DFT results

With HISS, we obtain for the P vacancy-H complex in the near-interface region of Al2O3 on In-terminated (001) InP (2.0 Å into the InP from interface 1, its upper cation-terminated (001) face against Al2O3) (remark: one site in one model; the passivant doesn't stay bonded at the defect; includes a wider rearrangement of the stack; its depth differs with its charge; the same calculation in HSE06 missed its lab check) a transition level above valence band of InP (+2/0) of 0.85 eV.